Q: What does r²SCAN, without spin-orbit coupling, over all directions give for the barium strontium niobium oxide BaSr₂Nb₂O₈ (space group R-3m)?
A: The electron effective mass is 0.48 m_e.

Task: estimate the HSE06 with spin-orbit coupling where it matters, over all directions result for Be₂Ge₂Sb₃P (space group C2) (carriers: both).
Answer: electron effective mass 0.33 m_e

Q: What does HSE06 with spin-orbit coupling where it matters, over all directions give for Zn₂Sn₂AsP₃ (space group C2)?
A: The electron effective mass is 0.10 m_e.

Q: What does r²SCAN+rVV10 give for Ag₂HgSnTe₃S (space group Cm)?
A: The electron effective mass is 0.11 m_e.

Task: estimate the HSE06 with spin-orbit coupling where it matters, over all directions result for In3SnI5 (space group P212121).
Answer: electron effective mass 0.97 m_e

Task: estimate the HSE06 with spin-orbit coupling where it matters, over all directions result for orthorhombic MgSnN₂.
Answer: electron effective mass 0.21 m_e

Q: What does HSE06 with spin-orbit coupling where it matters, over all directions give for SiSe (space group C2/m)?
A: The electron effective mass is 0.37 m_e.

Q: What does HSE06 with spin-orbit coupling where it matters, over all directions give for BaZnGeSe₄ (space group Ama2)?
A: The electron effective mass is 0.44 m_e.

Q: What does HSE06 with spin-orbit coupling where it matters, over all directions give for ilmenite-type MgSnO₃?
A: The electron effective mass is 0.33 m_e.

Task: estimate the HSE06 with spin-orbit coupling where it matters, over all directions result for 2H-WS2 (space group P63/mmc).
Answer: electron effective mass 0.55 m_e

Q: What does r²SCAN+rVV10, without spin-orbit coupling, over all directions give for BaSr3O4 (space group Pm-3m)?
A: The electron effective mass is 0.52 m_e.

Q: What does HSE06 with spin-orbit coupling where it matters, over all directions give for LaZnPO (space group P4/nmm)?
A: The electron effective mass is 0.27 m_e.

Task: estimate the r²SCAN, without spin-orbit coupling, over all directions result for Sr₂Ge₃O₈ (space group C2/m).
Answer: electron effective mass 0.38 m_e

Q: What does HSE06 with spin-orbit coupling where it matters, over all directions give for LiSrBi (space group Pnma) (carriers: both)?
A: The electron effective mass is 0.42 m_e.

Task: estimate the HSE06 with spin-orbit coupling where it matters, over all directions result for SrAs₂S₄ (space group P1).
Answer: electron effective mass 0.39 m_e

Task: estimate the HSE06 with spin-orbit coupling where it matters, over all directions result for the potassium thallium chloride KTlCl₄ (space group I4₁/a).
Answer: electron effective mass 0.70 m_e

Q: What does HSE06 with spin-orbit coupling where it matters, over all directions give for Ca3Ge2P4 (space group P21/c)?
A: The electron effective mass is 0.56 m_e.

Task: estimate the HSE06 with spin-orbit coupling where it matters, over all directions result for Sb4Cl13F7 (space group P1).
Answer: electron effective mass 0.83 m_e

Task: estimate the DFT-r2SCAN result for B20 RuGe (space group P213).
Answer: electron effective mass 1.89 m_e

Q: What does r²SCAN, without spin-orbit coupling, over all directions give for Ga₂₇As₂₅N₂ (space group P1)?
A: The electron effective mass is 0.06 m_e.

Task: estimate the DFT-r2SCAN result for zircon-type TiSiO₄.
Answer: electron effective mass 5.45 m_e

Q: What does HSE06 with spin-orbit coupling where it matters, over all directions give for the silver indium aluminum selenide Ag₂InAlSe₄ (space group I-4)?
A: The electron effective mass is 0.15 m_e.

Q: What does HSE06 with spin-orbit coupling where it matters, over all directions give for CuAl₃Sb₂Se₂ (space group P-4m2)?
A: The electron effective mass is 0.18 m_e.

Task: estimate the HSE06 with spin-orbit coupling where it matters, over all directions result for the potassium titanium oxide K₆Ti₂O₇ (space group P2₁/c) (carriers: electrons).
Answer: electron effective mass 0.59 m_e